Calculated properties

rhombohedral VNb4TaN6 (R3) by r2SCAN-L => electronic DOS in a window of about ±0.4 eV centered on the Fermi energy 0.227 states/eV per atom
trigonal Al2W3Zr3C4 (P-3m1) by r2SCAN+SOC => electronic DOS in a window of about ±0.4 eV centered on the Fermi energy 0.353 states/eV per atom
tetragonal Al4Zn3La2Mg (P-4m2) by optPBE-vdW => electronic DOS in a window of about ±0.4 eV centered on the Fermi energy 0.350 states/eV per atom
cubic SnZnCa (F-43m), cadmium at the tin position (Cd_Sn), 1 in 8 by r2SCAN+SOC => electronic DOS in a window of about ±0.4 eV centered on the Fermi energy 0.220 states/eV per atom
Sc4FeCo3 (I4/mmm), Rh substituting for Co (site 1 of 2), 1 in 12 by OFR2 => electronic DOS in a window of about ±0.4 eV centered on the Fermi energy 0.706 states/eV per atom
tetragonal Al5CoTa (P4/mmm), palladium at the cobalt position (Pd_Co), 1 in 4 by PBEsol => electronic DOS in a window of about ±0.4 eV centered on the Fermi energy 0.495 states/eV per atom
hexagonal Ta5CN4 (P-6m2), phosphorus at the nitrogen position (P_N) (site 2 of 2), 1 in 16 by PBEsol => electronic DOS in a window of about ±0.4 eV centered on the Fermi energy 0.308 states/eV per atom
hexagonal Pt3V (P63/mmc) by LDA => electronic DOS in a window of about ±0.4 eV centered on the Fermi energy 1.108 states/eV per atom, spin polarization ratio near the Fermi energy 0.63 %, largest single-site spin moment (m_max) 0.017 μ_B [experiment: Pt3V (phase not stated): ordered moment = 1 μB (for V, 1.7 K, atomically ordered)]
monoclinic Al4Ga4N5As3 (Cm), neutral gallium vacancy (V_Ga) (next to 2 N), 32-atom cell by PBEsol => electronic DOS in a window of about ±0.4 eV centered on the Fermi energy 0.146 states/eV per atom
Zr6FeCo5 (Cmmm) by HSE06 => electronic DOS in a window of about ±0.4 eV centered on the Fermi energy 0.395 states/eV per atom, spin polarization ratio near the Fermi energy 38.99 %, largest single-site spin moment (m_max) 2.061 μ_B
C11b PdTi2, bismuth at the palladium position (Bi_Pd), 1 in 9 by N12 => electronic DOS in a window of about ±0.4 eV centered on the Fermi energy 0.979 states/eV per atom
Ti6NO2 (P-31m), neutral O interstitial, 27-atom cell by HSE06 => electronic DOS in a window of about ±0.4 eV centered on the Fermi energy 0.402 states/eV per atom
beta-W-type InNb3, iron at the niobium position (Fe_Nb), 1 in 24 by r2SCAN+rVV10 => electronic DOS in a window of about ±0.4 eV centered on the Fermi energy 1.094 states/eV per atom, spin polarization ratio near the Fermi energy -4.97 %, largest single-site spin moment (m_max) 2.906 μ_B
monoclinic PbGaZn4Ag2Ba2 (C2) by AM05 => electronic DOS in a window of about ±0.4 eV centered on the Fermi energy 0.496 states/eV per atom
orthorhombic VMo2WSe8 (Pmm2), neutral tungsten-on-selenium antisite defect (W_Se) (next to 2 Mo and 1 V), 24-atom cell by r2SCAN => electronic DOS in a window of about ±0.4 eV centered on the Fermi energy 0.070 states/eV per atom
tetragonal BiIn (P4/nmm), rhenium at the indium position (Re_In), 12.5% Re by optPBE-vdW => electronic DOS in a window of about ±0.4 eV centered on the Fermi energy 0.649 states/eV per atom